First-principles data

Compound, Symmetry, Case, Theory, Remark, Average electron effective mass [m0]
Ruddlesden–Popper Na2La2Ti3O10, -, -, r²SCAN+D3(BJ), -, 0.63
Ti2PbSnO6, #148, -, rSCAN, doubtful, 2.21
Ge3Si13, #8, +2% uniaxial strain along [100], AM05, -, 0.31
Ag3Cl2Br, #139, -, DFT-PBE, -, 0.24
YBO3, #221, -, LDA (VWN), -, 0.54
GeSiS4, I-4, -, DFT (LDA), -, 0.77
AlIn3PAs3, #6, at 1.5 GPa, LAK, -, 0.09
ZnSiN2, R3m, at 10 GPa, DFT (LDA), -, 0.45